Computed values

Compound, Symmetry, System, Method, Remark, Result
SnP, I4mm, "(100) surface, 5.7 Å film", RPBE, -, DOS within ~0.2 eV of E_F 0.741 states/eV per atom
Ni3Fe, -, "(111) film, about 8 Å thick, with Pt for the outermost Ni", revPBE, -, DOS within ~0.2 eV of E_F 0.764 states/eV per atom; largest local spin magnetic moment μ_spin 2.955 Bohr magnetons
PdSi(001) surface, Pmmn, 15.0 Å slab, WC, -, DOS within ~0.2 eV of E_F 0.177 states/eV per atom
FeCo2, P-6m2, "(11-20) surface, 6.1 Å film", PBEsol, -, DOS within ~0.2 eV of E_F 0.971 states/eV per atom; degree of spin polarisation around E_F -63.83 %; largest local spin magnetic moment μ_spin 2.845 Bohr magnetons
α-MoGe2(010) surface, -, 6.9 Å slab, PBE, -, DOS within ~0.2 eV of E_F 0.468 states/eV per atom
TaGa2Al, -, "(100) slab, thickness ≈ 8 Å", PBE, -, DOS within ~0.2 eV of E_F 0.493 states/eV per atom
TiVSi4, P21/m, "(010) surface, 5.3 Å film", PBE, -, DOS within ~0.2 eV of E_F 0.591 states/eV per atom
Ni2MnIn(110) surface, Fm-3m, 8.4 Å slab, PBEsol, -, DOS within ~0.2 eV of E_F 0.680 states/eV per atom; degree of spin polarisation around E_F -18.20 %; largest local spin magnetic moment μ_spin 3.616 Bohr magnetons
ZrTi3, P6_3/mmc, -, r2SCAN, -, DOS within ~0.2 eV of E_F 0.985 states/eV per atom
ZrTaC2(10-10) surface, R-3m, 3.7 Å slab, PBE, -, DOS within ~0.2 eV of E_F 0.353 states/eV per atom
ZrTiSi4(010) surface, Amm2, 7.2 Å slab, PBEsol, -, DOS within ~0.2 eV of E_F 0.679 states/eV per atom
Ti2Ag(001) surface, I4/mmm, 5.9 Å slab, LDA, -, DOS within ~0.2 eV of E_F 2.096 states/eV per atom
Ag3In, P-6m2, "(11-20) surface, 9.2 Å film", LDA (VWN), -, DOS within ~0.2 eV of E_F 0.348 states/eV per atom
Ti2HfCN2, Imm2, -, BLYP, -, DOS within ~0.2 eV of E_F 0.367 states/eV per atom
CoNi3Si2(010) surface, P2_1/m, 7.3 Å slab, LDA, -, DOS within ~0.2 eV of E_F 0.698 states/eV per atom
bcc In(001) surface, -, 9.5 Å slab, PBE, -, DOS within ~0.2 eV of E_F 0.459 states/eV per atom
MoCoNiCu(100) surface, I-4m2, 3.6 Å slab, PBE, doubtful, DOS within ~0.2 eV of E_F 0.738 states/eV per atom
β1-NiZn(110) surface, -, 3.8 Å slab, LDA, doubtful, DOS within ~0.2 eV of E_F 0.520 states/eV per atom
Pb, -, "(0001) film, about 12 Å thick, with In for the outermost Pb", PBE, doubtful, DOS within ~0.2 eV of E_F 0.687 states/eV per atom
pyrite-type NiS2, Pa-3, "(001) surface, 11.0 Å film", r2SCAN, -, DOS within ~0.2 eV of E_F 0.645 states/eV per atom
1T-PtTe2(10-10) surface, -, 14.0 Å slab, PBE, -, DOS within ~0.2 eV of E_F 0.391 states/eV per atom
Co, -, "(10-10) slab, ca. 11 Å thick, outermost cobalt exchanged for rhodium", PBE, -, DOS within ~0.2 eV of E_F 1.030 states/eV per atom; degree of spin polarisation around E_F -46.56 %; largest local spin magnetic moment μ_spin 1.762 Bohr magnetons
antifluorite Ir2P, -, -, r2SCAN, -, DOS within ~0.2 eV of E_F 0.273 states/eV per atom; Fermi velocity averaged over the Fermi surface 10.82 10⁵ m/s
FePTe3, C2/m, "freestanding sheet, 1 ML", rVV10, doubtful, DOS within ~0.2 eV of E_F 0.552 states/eV per atom